Calculated properties

[r²SCAN+rVV10//rev-vdW-DF2] an adlayer of cod on Si-terminated PtSi(011) (axes b < a < c), 1.58 nm² cell, cod: 1,5-cyclooctadiene (remark: not checked against measurements; a forced packing, past saturation; may be too high, as it was run without spin): average adsorption energy per adsorbate at a coverage of 3.8 nm⁻² (negative if bound) = -1.33 eV
[RPBE//rev-vdW-DF2] chd (1,3-cyclohexadiene) adsorbed on Ru(10-11), 1.59 nm² cell, chd: 1,3-cyclohexadiene (remark: not checked against measurements): average adsorption energy per adsorbate at a coverage of 1.3 nm⁻² (negative if bound) = -0.87 eV, average adsorption energy per adsorbate at a coverage of 1.9 nm⁻² (negative if bound) = -0.90 eV, average adsorption energy per adsorbate at a coverage of 3.8 nm⁻² (negative if bound) = 0.04 eV
[r²SCAN+rVV10//rev-vdW-DF2] PF3-covered Co/Si-terminated CoSi(100), cell cross-section 1.17 nm^2 (remark: not checked against measurements; at best metastable in rev-vdW-DF2; a forced packing, past saturation; the slab's lower magnetic state isn't used): average adsorption energy per adsorbate at a coverage of 6.0 nm⁻² (negative if bound) = -1.75 eV
[optB88-vdW//rev-vdW-DF2] Si-terminated NiSi2(111) with an adlayer of CH3, cell cross-section 1.15 nm^2 (remark: not checked against measurements): average adsorption energy per adsorbate at a coverage of 0.9 nm⁻² (negative if bound) = -2.69 eV, average adsorption energy per adsorbate at a coverage of 3.5 nm⁻² (negative if bound) = -2.61 eV, average adsorption energy per adsorbate at a coverage of 5.2 nm⁻² (negative if bound) = -2.58 eV, average adsorption energy per adsorbate at a coverage of 7.8 nm⁻² (negative if bound) = -2.53 eV
[optB88-vdW//rev-vdW-DF2] chd (1,3-cyclohexadiene) adsorbed on Ir(111), 1.61 nm² cell, chd: 1,3-cyclohexadiene (remark: not checked against measurements; a forced packing, past saturation): average adsorption energy per adsorbate at a coverage of 3.1 nm⁻² (negative if bound) = -1.62 eV, average adsorption energy per adsorbate at a coverage of 5.0 nm⁻² (negative if bound) = -0.36 eV
[r²SCAN+rVV10//rev-vdW-DF2] an adlayer of cod on Rh(111), 1.57 nm² cell, cod: 1,5-cyclooctadiene (remark: not checked against measurements; the surface itself rearranges; at best metastable in rev-vdW-DF2; a forced packing, past saturation; the slab's lower magnetic state isn't used): average adsorption energy per adsorbate at a coverage of 5.1 nm⁻² (negative if bound) = 1.17 eV
[optB88-vdW//rev-vdW-DF2] CH3/γ-TiAl(110) (Al-terminated), cell cross-section 1.37 nm^2 (remark: not checked against measurements; the surface itself rearranges; at best metastable in rev-vdW-DF2; may be far too high, as forms that rebuild the surface were set aside): average adsorption energy per adsorbate at a coverage of 12.4 nm⁻² (negative if bound) = -1.70 eV
[RPBE//rev-vdW-DF2] AlCl-covered Al/Rh-terminated RhAl(110), cell cross-section 1.01 nm^2 (remark: not checked against measurements): average adsorption energy per adsorbate at a coverage of 1.0 nm⁻² (negative if bound) = -2.67 eV, average adsorption energy per adsorbate at a coverage of 3.0 nm⁻² (negative if bound) = -2.67 eV, average adsorption energy per adsorbate at a coverage of 4.0 nm⁻² (negative if bound) = -2.64 eV, average adsorption energy per adsorbate at a coverage of 4.9 nm⁻² (negative if bound) = -2.52 eV, average adsorption energy per adsorbate at a coverage of 5.9 nm⁻² (negative if bound) = -2.46 eV, average adsorption energy per adsorbate at a coverage of 6.9 nm⁻² (negative if bound) = -2.38 eV
[optB88-vdW//rev-vdW-DF2] overlayer of CO on the N-terminated (10-11) surface of ε-TaN, cell cross-section 1.12 nm^2 (remark: not checked against measurements): average adsorption energy per adsorbate at a coverage of 14.3 nm⁻² (negative if bound) = -0.89 eV
[rev-vdW-DF2] CO-covered Al/Co-terminated CoAl(110), cell cross-section 0.91 nm^2 (remark: not checked against measurements): average adsorption energy per adsorbate at a coverage of 1.1 nm⁻² (negative if bound) = -2.30 eV, average adsorption energy per adsorbate at a coverage of 6.6 nm⁻² (negative if bound) = -2.23 eV, average adsorption energy per adsorbate at a coverage of 8.8 nm⁻² (negative if bound) = -2.10 eV, average adsorption energy per adsorbate at a coverage of 9.9 nm⁻² (negative if bound) = -1.90 eV, average adsorption energy per adsorbate at a coverage of 11.0 nm⁻² (negative if bound) = -1.73 eV, average adsorption energy per adsorbate at a coverage of 13.2 nm⁻² (negative if bound) = -1.47 eV
[rev-vdW-DF2] NH3/W(110), cell cross-section 1.14 nm^2 (remark: at best metastable in rev-vdW-DF2; the program warned about an electronic state): average adsorption energy per adsorbate at a coverage of 8.8 nm⁻² (negative if bound) = -0.57 eV
[RPBE//rev-vdW-DF2] CO-covered Co/Si-terminated CoSi2(110), cell cross-section 1.21 nm^2 (remark: not checked against measurements; the surface itself rearranges; a forced packing, past saturation): average adsorption energy per adsorbate at a coverage of 13.2 nm⁻² (negative if bound) = -0.20 eV
[RPBE//rev-vdW-DF2] an adlayer of NO on Si-terminated hexagonal MoSi2(10-11), 1.07 nm² cell (remark: not checked against measurements; at best metastable in rev-vdW-DF2): average adsorption energy per adsorbate at a coverage of 0.9 nm⁻² (negative if bound) = -1.57 eV
[rev-vdW-DF2] adlayer of iPr-dad on Ni/Si-terminated NiSi(111), 1.54 nm² cell, iPr-dad: 1,4-diisopropyl-1,4-diazabutadiene (remark: not checked against measurements): average adsorption energy per adsorbate at a coverage of 0.6 nm⁻² (negative if bound) = -3.23 eV, average adsorption energy per adsorbate at a coverage of 1.3 nm⁻² (negative if bound) = -3.11 eV, average adsorption energy per adsorbate at a coverage of 1.9 nm⁻² (negative if bound) = -2.62 eV, average adsorption energy per adsorbate at a coverage of 2.6 nm⁻² (negative if bound) = -1.96 eV
[optB88-vdW//rev-vdW-DF2] adlayer of cod molecules on the (111) surface of platinum, 1.29 nm² cell, cod: 1,5-cyclooctadiene (remark: not checked against measurements; a forced packing, past saturation): average adsorption energy per adsorbate at a coverage of 3.9 nm⁻² (negative if bound) = -1.28 eV, average adsorption energy per adsorbate at a coverage of 4.7 nm⁻² (negative if bound) = 0.31 eV
[r²SCAN+rVV10//rev-vdW-DF2] an adlayer of AlF on Mo(111), 1.2 nm² cell (remark: not checked against measurements): average adsorption energy per adsorbate at a coverage of 0.8 nm⁻² (negative if bound) = -3.73 eV, average adsorption energy per adsorbate at a coverage of 3.3 nm⁻² (negative if bound) = -3.76 eV, average adsorption energy per adsorbate at a coverage of 5.8 nm⁻² (negative if bound) = -3.67 eV, average adsorption energy per adsorbate at a coverage of 7.5 nm⁻² (negative if bound) = -3.62 eV, average adsorption energy per adsorbate at a coverage of 9.2 nm⁻² (negative if bound) = -3.57 eV, average adsorption energy per adsorbate at a coverage of 11.6 nm⁻² (negative if bound) = -3.55 eV
[RPBE//rev-vdW-DF2] CO/Ni(111), cell cross-section 0.85 nm^2 (remark: not checked against measurements; the surface itself rearranges; a forced packing, past saturation): average adsorption energy per adsorbate at a coverage of 16.5 nm⁻² (negative if bound) = -0.36 eV
[r²SCAN+rVV10//rev-vdW-DF2] an adlayer of CO on Si-terminated Mo5Si3(110), 1.01 nm² cell (remark: not checked against measurements; a forced packing, past saturation): average adsorption energy per adsorbate at a coverage of 12.9 nm⁻² (negative if bound) = -0.84 eV, average adsorption energy per adsorbate at a coverage of 14.9 nm⁻² (negative if bound) = -0.68 eV
[rev-vdW-DF2] CH3* on Si-terminated IrSi(011) (axis setting b < a < c), cell cross-section 1.57 nm^2 (remark: not checked against measurements): average adsorption energy per adsorbate at a coverage of 10.2 nm⁻² (negative if bound) = -2.15 eV
[rev-vdW-DF2] NH3 adlayer on the Al-terminated θ-CuAl2(001) surface, cell cross-section 1.46 nm^2 (remark: not checked against measurements; at best metastable in rev-vdW-DF2; the program warned about an electronic state): average adsorption energy per adsorbate at a coverage of 6.8 nm⁻² (negative if bound) = -0.54 eV
[r²SCAN+rVV10//rev-vdW-DF2] PF3* adlayer on β-Mo2N(001) (Mo/N termination), cell cross-section 1.08 nm^2 (remark: not checked against measurements; at best metastable in rev-vdW-DF2): average adsorption energy per adsorbate at a coverage of 0.9 nm⁻² (negative if bound) = -1.76 eV, average adsorption energy per adsorbate at a coverage of 3.7 nm⁻² (negative if bound) = -1.74 eV, average adsorption energy per adsorbate at a coverage of 4.6 nm⁻² (negative if bound) = -1.74 eV
[r²SCAN+rVV10//rev-vdW-DF2] CH3 adlayer on the Si-terminated HfSi(210) surface (b < c < a), cell cross-section 1.07 nm^2 (remark: not checked against measurements): average adsorption energy per adsorbate at a coverage of 0.9 nm⁻² (negative if bound) = -1.85 eV, average adsorption energy per adsorbate at a coverage of 1.9 nm⁻² (negative if bound) = -1.78 eV, average adsorption energy per adsorbate at a coverage of 3.7 nm⁻² (negative if bound) = -1.81 eV, average adsorption energy per adsorbate at a coverage of 5.6 nm⁻² (negative if bound) = -1.82 eV, average adsorption energy per adsorbate at a coverage of 7.5 nm⁻² (negative if bound) = -1.76 eV, average adsorption energy per adsorbate at a coverage of 9.4 nm⁻² (negative if bound) = -1.61 eV
[rev-vdW-DF2] CO-covered Ru/Si-terminated RuSi(110) in the CsCl structure, cell cross-section 0.97 nm^2 (remark: not checked against measurements): average adsorption energy per adsorbate at a coverage of 1.0 nm⁻² (negative if bound) = -1.77 eV, average adsorption energy per adsorbate at a coverage of 4.1 nm⁻² (negative if bound) = -1.71 eV, average adsorption energy per adsorbate at a coverage of 6.2 nm⁻² (negative if bound) = -1.65 eV, average adsorption energy per adsorbate at a coverage of 8.2 nm⁻² (negative if bound) = -1.57 eV, average adsorption energy per adsorbate at a coverage of 9.3 nm⁻² (negative if bound) = -1.41 eV, average adsorption energy per adsorbate at a coverage of 10.3 nm⁻² (negative if bound) = -1.27 eV
[r²SCAN+rVV10//rev-vdW-DF2] Si-terminated NbSi2(10-12) with an adlayer of CH3, cell cross-section 1.53 nm^2 (remark: not checked against measurements; the surface itself rearranges; may be far too high, as forms that rebuild the surface were set aside): average adsorption energy per adsorbate at a coverage of 9.8 nm⁻² (negative if bound) = -1.96 eV